| crystal | space group | system | method | remark | (+/0) charge transition level above the VBM [eV] | (+/0) charge transition level below the CBM [eV] |
|---|---|---|---|---|---|---|
| Rb2Pd3Se4 (rubidium palladium selenide) | Fddd, no. 70 | point defect Pd(i) | hybrid DFT (HSE06) | further charges may be stable | 0.54 | 1.09 |